We ran LDA on calcium chloride iodide [C2/m, no. 12] and found that its V/N is 31.8 Å³/atom.